DFT results

We ran r2SCAN on Fe3Co2Al (space group P4/mmm) and found that its average DOS within approximately ±0.2 eV of the Fermi level is 0.658 states/eV per atom, its electron spin polarization in an energy window around E_F is -56.44 % and its max. atomic spin moment m_s is 2.939 Bohr magnetons.
We ran WC on fcc palladium(111) (11.2-Å-thick slab) and found that its average DOS within approximately ±0.2 eV of the Fermi level is 2.228 states/eV per atom.
When a sheet of MoTe2 (space group P21/m) (1 layer) is calculated with PBE, the average DOS within approximately ±0.2 eV of the Fermi level is 0.255 states/eV per atom.
When CoAl7 (space group P2/m) is calculated with r2SCAN, the average DOS within approximately ±0.2 eV of the Fermi level is 0.434 states/eV per atom.